First-principles data

| Crystal | Symmetry | Theory | Theoretical density [g/cc] | Signed distance to the hull of all other phases (positive above) [meV per atom] | Cohesive energy [eV/atom] | Electronic density of states at the Fermi level N(E_F) [per eV per atom] |
|---|---|---|---|---|---|---|
| TiMoH4 | R-3m | r2SCAN meta-GGA | 5.78 | 23 | 3.53 | 0.38 |